Calculated properties

With LDA, we obtain for the (010) surface of CoPtSi2 [Pmc21] (5.9 Å film) a density of states within about 0.2 eV of the Fermi level of 0.472 states/eV per atom. With RPBE, we obtain for CoAg(11-20) surface [No. 187] (film thickness 6.8 Å) a density of states within about 0.2 eV of the Fermi level of 1.137 states/eV per atom, a spin polarisation near the Fermi level of -68.82 % and a largest spin moment on one atom of 1.935 μB. With r2SCAN+rVV10, we obtain for ordered W₀.₅Mo₀.₅N(100) surface [No. 44] (film thickness 8.6 Å) a density of states within about 0.2 eV of the Fermi level of 0.513 states/eV per atom. Calculations on the (010) surface of TiCoSi4 [Amm2] (3.5 Å film) with r²SCAN yield a density of states within about 0.2 eV of the Fermi level of 0.614 states/eV per atom. Calculations on the (111) surface of L12 Ni3Fe [Pm-3m] (4.1 Å film) with GGA-PBE (remark: doubtful) yield a density of states within about 0.2 eV of the Fermi level of 1.242 states/eV per atom. Calculations on the (100) surface of Cu2TlSe2 [I4/mmm] (5.7 Å film) with GGA-PBEsol yield a density of states within about 0.2 eV of the Fermi level of 0.523 states/eV per atom. With GGA-PBE, we obtain for the (001) surface of monoclinic CuF2 [P21/c] (7.0 Å film) (remark: doubtful) a density of states within about 0.2 eV of the Fermi level of 0.695 states/eV per atom. With GGA-PBE, we obtain for the (010) surface of MnP-type NiSi [Pnma] (5.1 Å film) a density of states within about 0.2 eV of the Fermi level of 0.419 states/eV per atom. With r²SCAN, we obtain for a thin film exposing the (110) face of Li (approximately 11 Å thick, with Sc on the outermost Li sites) a density of states within about 0.2 eV of the Fermi level of 1.050 states/eV per atom. Calculations on BaCo₂As₂(101) surface [No. 139] (film thickness 11.1 Å) with GGA-PBEsol yield a density of states within about 0.2 eV of the Fermi level of 0.805 states/eV per atom, a spin polarisation near the Fermi level of -14.25 % and a largest spin moment on one atom of 0.262 μB. Calculations on a two-dimensional structure of PtTe [No. 166] (3L) with PBE+SOC yield a density of states within about 0.2 eV of the Fermi level of 0.505 states/eV per atom. Calculations on a two-dimensional structure of In₂Te₃ [No. 166] (3L) with PBE+D3(BJ) yield a density of states within about 0.2 eV of the Fermi level of 0.318 states/eV per atom. Calculations on ordered Ta₀.₅Nb₀.₅C(11-20) surface [No. 166] (film thickness 4.7 Å) with LDA yield a density of states within about 0.2 eV of the Fermi level of 0.619 states/eV per atom. Calculations on alpha-Co(0001) surface (film thickness 14.1 Å) with GGA-PBE yield a density of states within about 0.2 eV of the Fermi level of 0.907 states/eV per atom, a spin polarisation near the Fermi level of -66.42 % and a largest spin moment on one atom of 1.745 μB. With r²SCAN, we obtain for ZrTaC₂(110) surface [No. 123] (film thickness 6.8 Å) a density of states within about 0.2 eV of the Fermi level of 0.264 states/eV per atom. Calculations on FeBiI(100) surface [No. 31] (film thickness 5.6 Å) with GGA-PBEsol (remark: doubtful) yield a density of states within about 0.2 eV of the Fermi level of 0.782 states/eV per atom and a spin polarisation near the Fermi level of -21.10 %.